## 4H-SiC with aluminum doping of 10^20.7 cm⁻³ for a growth temperature of 1200 °C and an anion share of 0.9
VASP (PBEsol) results
log10 of the hole concentration in cm⁻³: 20.70
acceptor level measured from the valence-band edge: 0.160 eV
solute supersaturation Δμ: 0.799 eV

## 4H polytype of SiC containing 10^18.8 Al dopant atoms/cm³ after growth at 1350 °C in a 10^−1 bar hydrogen ambient with anion share 0.5
VASP (PBEsol with hybrid band edges) results
remark: hydrogen from H2 or its compound with the anion, whichever gives it the lower chemical potential
log10 of the hole concentration in cm⁻³: 16.40
acceptor level measured from the valence-band edge: 0.354 eV
log₁₀ of the solute saturation concentration in cm⁻³: 18.77
solute supersaturation Δμ: 0.0152 eV

## SnS:Na (50% SnSe, [Na] = 10^16 cm⁻³, growth temperature 320 °C, anion share 1)
Our DFT code (r2SCAN) results
log10 of the hole concentration in cm⁻³: 19.48
log₁₀ of the solute saturation concentration in cm⁻³: 20.07
solute supersaturation Δμ: -0.582 eV

## CuGaSe2 with 50% CuInSe2, doped with 10^15.7 cm⁻³ Zn, grown at 550 °C with anion share 1 and copper share 1 and 10^0 bar of hydrogen
VASP (PBEsol with hybrid band edges) results
log10 of the hole concentration in cm⁻³: 17.34
log₁₀(compensating charge density/cm⁻³): 19.88
solute supersaturation Δμ: -0.981 eV